| crystal | space group | system | method | remark | surface energy σ [J/m^2] | measured |
|---|---|---|---|---|---|---|
| VIrO4 | Cmmm | (100) surface, 12.6 Å film | PET-OMAD-S (machine-learned potential) | - | 1.15 | - |
| (100) perovskite NaSbO3 surface | - | 5.5 Å thick | PBEsol | - | 1.01 | - |
| (11-20) InGaAlAs3 surface | P3m1, #156 | 4.1 Å thick | PBE | doubtful: it includes the strain energy of another functional's geometry | 0.46 | - |
| (11-20) RuIr surface | P-6m2, #187 | 9.5 Å thick | revPBE | doubtful: it includes the strain energy of another functional's geometry | 3.13 | - |
| (110) Au3CuIn2 surface | P4mm, #99 | 10.0 Å thick | SevenNet-0 (machine-learned potential) | - | 0.36 | - |
| B3AlP2As2 | Cm | (010) surface, 8.5 Å film | PBEsol | - | 1.02 | - |
| (001) Ta2VSi6 surface | C222, #21 | 6.5 Å thick | PET-MAD-S 1.6 (machine-learned potential) | - | 2.38 | - |
| Hg5STe4 | Imm2 | (100) surface, 4.5 Å film | PBE+D3 | doubtful: it includes the strain energy of another functional's geometry | 0.30 | - |
| (111) VPt3 surface | Pm-3m, #221 | 11.3 Å thick | r²SCAN | - | 1.93 | - |
| (110) MgZnO2 surface | P4/mmm, #123 | 10.6 Å thick | r²SCAN | doubtful: it includes the strain energy of another functional's geometry | 0.95 | - |
| chalcopyrite AgGaS2 | I-42d | (110) surface, 6.1 Å film | rev-vdW-DF2 | doubtful: it includes the strain energy of another functional's geometry | 0.52 | - |
| (110) B1 InN surface | - | 9.8 Å thick | LDA | doubtful: it includes the strain energy of another functional's geometry | 1.79 | - |
| (001) orthorhombic MnP surface | Pnma, #62 | 11.7 Å thick | PBE | - | 1.95 | - |
| (100) Ta4WC5 surface | I4/m, #87 | 10.6 Å thick | PBE | - | 1.94 | - |
| (110) half-Heusler YPtSb surface | - | 13.8 Å thick | PET-MAD-S 1.6 (machine-learned potential) | - | 1.20 | - |
| (100) body-centered tetragonal In surface | - | 6.7 Å thick | PBEsol | - | 0.49 | In (I4/mmm): mean surface energy = 0.674 J/m² (high temperature, near melting point) |
| (001) pyrite-type PdSe2 surface | - | 9.2 Å thick | PET-MAD-S 1.6 (machine-learned potential) | - | 0.26 | - |
| (11-20) TiNbCN surface | R3m, #160 | 6.2 Å thick | PET-OMAD-S (machine-learned potential) | - | 3.15 | - |
| Zn2SSe | R3m | (11-20) surface, 3.9 Å film | LDA | doubtful: it includes the strain energy of another functional's geometry | 0.47 | - |
| (11-20) MoN surface | P63/mmc, #194 | 7.2 Å thick | PBE | - | 2.29 | - |
| (010) SnPbSTe surface | Cm, #8 | 6.6 Å thick | WC | doubtful: it includes the strain energy of another functional's geometry | 0.44 | - |
| cotunnite (PbCl2) | Pnma, #62 | (010) face, 6.7 Å thick | PBE | doubtful: it includes the strain energy of another functional's geometry | 0.08 | - |
| (010) AgTlTe surface | Pnma, #62 | 4.8 Å thick | LDA | doubtful: it includes the strain energy of another functional's geometry | 0.44 | - |
| (100) Cs3Rb3Cl3IBr2 surface | Cmm2, #35 | 8.7 Å thick | r²SCAN | doubtful: it includes the strain energy of another functional's geometry | 0.16 | - |
| (11-20) In2NSb surface | R3m, #160 | 7.8 Å thick | PET-OMat-S (machine-learned potential) | - | 0.17 | - |
| (110) zinc blende GaBi surface | - | 6.7 Å thick | MACE-MPA-0 (machine-learned potential) | - | 0.28 | - |
| (11-20) TlAlPAs surface | P3m1, #156 | 10.3 Å thick | PET-OMat-S+D3(BJ) (machine-learned potential) | - | 0.54 | - |
| (010) Ta2O5 surface | Pmmn, #59 | 13.1 Å thick | LDA | doubtful: it includes the strain energy of another functional's geometry | 1.06 | - |
| θ-Al2O3 | C2/m | (100) surface, 11.6 Å film | PBE | - | 0.60 | Al2O3 (phase not stated): mean surface energy = 0.905 J/m² (polycrystal) |
| (100) LuNi2B2C surface | I4/mmm, #139 | 6.9 Å thick | PW91 | doubtful: it includes the strain energy of another functional's geometry | 2.22 | - |
| (010) PtNiSi2 surface | Pmc21, #26 | 11.6 Å thick | PBEsol | - | 2.32 | - |
| (111) Pd surface | Fm-3m, #225 | 11.2 Å thick | PET-OMat-S (machine-learned potential) | - | 1.27 | Pd (fcc, Fm-3m): mean surface energy = 2.1 J/m² |